Calculated properties

crystal; symmetry; case; method; remark; result; expt.
a-HfO2 with an OH site density of 6.7 sites/nm²; -; "reaction O-H* + HfCp2Me2 → O-Hf(C5H5)Me2* + CpH (HfCp2Me2 = bis(cyclopentadienyl)dimethylhafnium) at a full inhibitor layer of aniline (bound by aniline + OH* → C6H6N* + H2O; 4.2 per nm²), lateral cell area: 1.19 nm²"; optB88-vdW//r2SCAN+rVV10; "not checked against measurements; from a constrained structure, not a true saddle; one patch of a glass that a learned potential made"; "ΔE‡ relative to the separated reactants 5.05 eV; activation barrier relative to the adsorbed state 5.90 eV; change in transition-state energy due to the inhibitor (inhibited − uninhibited, most favorable site on each) 5.14 eV"; -
decomposition of adsorbed cyclo[CH2CH2CH2CHCHCH] to adsorbed 1,3-cyclohexadiene and adsorbed H on W(110); -; chd: 1,3-cyclohexadiene; optB88-vdW//rev-vdW-DF2; the same calculation in rev-vdW-DF2 missed its lab check; activation barrier relative to the adsorbed reactant 0.34 eV; -
first transition state in the aqueous cleavage of the Si-Br bond of Si(SiH3)3-Br (a cluster model of silicon after a halogen's etch) by HF; -; "2 further explicit waters, etchant at 1 mol/L, associative path; at this point: Si-F forms and H transfer"; B3LYP-D4/C-PCM; -; "Si-Br bond distance (bond to the leaving group) 2.435 Å; imaginary frequency (absolute value) 198 cm-1; forming Si–F bond distance 2.285 Å; angle between the incoming and leaving groups at the reaction center 178 degrees"; -
the reaction MoO2F2* + B* → MoO2F* + BF* on Mo(110) precovered with 23.2 B per nm²; -; 1.12 nm² cell; optB88-vdW//rev-vdW-DF2; the same calculation in rev-vdW-DF2 missed its lab check on clean surfaces' barriers; energy barrier measured from the isolated adsorbed reactants 0.50 eV; -
SiO2(101) surface (α-cristobalite) bearing 4.9 OH/nm² as single silanols; -; "reaction O-SiHCl2* + H2O → O-SiHCl(OH)* + HCl (co-reactant's ligand exchange; following O-H* + SiHCl3 → O-SiHCl2* + HCl; the grafted Si is bonded to one O of the surface), 1.63 nm² slab cell"; ωB97M-V//r2SCAN+rVV10; "r2SCAN+rVV10 missed its lab check on barriers; the saddle covers only part of the step"; "Ea from the adsorbed state 0.44 eV; ΔETS with reactants at infinite separation as reference -0.15 eV; Ea,rev (from adsorbed products) 0.50 eV"; -
O vacancy with added S near the amorphous Al2O3/amorphous InGaZn4O7 interface; -; in the amorphous Al2O3, 0.1 Å away from interface 1; HSE06 hybrid DFT; "one site in one model; the defect moves or rebonds away from this site; its depth differs with its charge; this method missed its lab check"; 33S isotropic hyperfine interaction at the main spin-bearing atom, charge state +3 11.4 MHz; -
exchange equilibrium [MoO4]^2- + C2H2O4 <=> [MoO3(C2O4)]^2- + H2O in aqueous medium; -; ligand, in any protonation state: oxalate; ωB97M-V/SMD//B3LYP-D4 with no outer waters; not checked against measurements, and ωB97M-V/SMD's mean absolute error on binding constants is 8.1 log units; "log K value for the reaction at 25 °C 13.4; standard Gibbs free energy of reaction at 25 °C -76.7 kJ/mol"; -
one K atom on free-standing nanoporous graphene with a pore made by removing one carbon hexagon, its 6 rim atoms replaced by N; -; as adsorbed; r2SCAN+rVV10; -; "Bader partial charge of potassium 0.88 e; Hirshfeld spin moment of K 0.00 μB; net spin moment 0 μB; nearest-neighbor K–N distance 2.84 Å"; -
Si32C16O48H32 model of organosilicate glass (SiCOH) in which one bridge in four is CH2; -; reaction Si-C + H2O → Si-OH + H-C of one molecule with one Si-C bond, minimum over the sampled bonds of this type; r2SCAN on r2SCAN+rVV10 geometries; "the same calculation in r2SCAN+rVV10 missed its lab check on reaction energies; the glass is a bond-switching model"; reaction energy relative to the gas-phase molecule and the pristine glass (negative = exothermic) -1.07 eV; -
regular Si-Si bond near the SiO2/Si(001) interface; -; 1.6 Å into the Si from interface 2, at a site bonded to 1 O + 3 Si, Fermi level at the VBM of Si; HISS; "one site in one model; not checked against measurements"; formation energy relative to the as-built neutral site at charge 0 0.00 eV; -
TiCl2; R3m; -; r2SCAN+rVV10//rev-vdW-DF2; not checked against measurements; ΔEf -1.87 eV/atom; TiCl2 (P-3m1): formation enthalpy -513.8 kJ/mol (298 K)
model of the native oxide film on cobalt, wurtzite CoO(0001) with bridging OH at a surface density of 5.7 nm⁻²; -; reaction OH* + BuSH → SBu* + H2O (BuSH = butanethiol), lateral cell area: 1.40 nm²; r2SCAN+rVV10; not checked against measurements; "energy change of reaction from isolated reactants to adsorbed products -1.32 eV; energy of the separated products relative to the separated reactants -0.52 eV; gaseous product desorption energy 0.80 eV"; -
a single Mo adatom on two layers of pseudomorphic Ru on Cu(111); -; -; RPBE; "the same calculation in r2SCAN+rVV10 missed its lab check on metal adatoms; the adatom is partly embedded, or the surface buckles under it; probably depends on the cell's size; the added element's arrangement is assumed"; E_ads (vs. isolated atom, negative = bound) -4.773 eV; -
gas-phase reaction GeH3(nPr) → GeH2 + C3H8; -; -; ωB97M(2)//PBE0-D3(BJ); not checked against measurements; heat of reaction at 298 K (ΔH, negative if exothermic) 137.0 kJ/mol; -
free pair of neutral iron and zirconium atoms; -; lowest-energy state found, zero impact parameter, as a function of c.m. collision energy; scalar-relativistic PBE0; not checked against measurements; "r_min(E = 1000 eV) 0.590 Å; r_min(E = 3000 eV) 0.4099 Å"; -
reaction Al(CH3CH(CH2)CH3)2(hfac)* → Al(CH3CH(CH2)CH3)2* + hfac* on Al-terminated θ-CuAl2(001); -; hfac: hexafluoroacetylacetonate; harmonic transition-state theory on optB88-vdW//rev-vdW-DF2; "the same calculation in rev-vdW-DF2 missed its lab check on barriers; DFT didn't follow the whole path"; "200 °C forward rate constant, log10(k/s⁻¹) 5.5; 300 °C forward rate constant, log10(k/s⁻¹) 7.0; 400 °C forward rate constant, log10(k/s⁻¹) 8.1; log10 of the reactive sticking probability at 300 °C 0.0"; -